HgZn3S3Te (P3m1, trigonal), (11-20) face, 8.0 Å film by HSE06 hybrid DFT → computed band gap 2.2 eV
ZnAl3, (110) thin film, about 8 Å thick ({100} on the underlying cubic axes), with In for the outermost Al by HSE06 hybrid DFT → computed band gap 0.0 eV
ordered GaSe0.5S0.5 (R3m, rhombohedral), 2D sheet, 1 layer by r2SCAN+D3(BJ) → computed band gap 2.7 eV
CaLa2Ru (C2/m, monoclinic) by rev-vdW-DF2 → computed band gap 0.0 eV
CoRh2S4 (Fd-3m, cubic) by BEEF-vdW → computed band gap 0.0 eV
Zn2SiO4 (I-42m, tetragonal) by HSE06 hybrid DFT → computed band gap 4.6 eV [experimental value: Zn2SiO4 (willemite, R-3): band gap = 5.4 eV]
HfTa4C5 (I4/mmm, tetragonal), (001) face, 11.2 Å film by GAM → computed band gap 0.0 eV
Sc2HfIn3 (P4/mmm, tetragonal), (101) face, 9.2 Å film by rev-vdW-DF2 → computed band gap 0.0 eV
Cs2CdSbH (P2_1/m, monoclinic) by AM05 → computed band gap 1.5 eV
Sc4Co2Cu (R-3m), (0001) surface, 14.1 Å film by HSE06 hybrid DFT → computed band gap 0.0 eV
GaVO4 (Cmcm, orthorhombic) by HSE03 → computed band gap 4.6 eV
MgYAuAg (F-43m, cubic) by HSE12+SOC → computed band gap 0.0 eV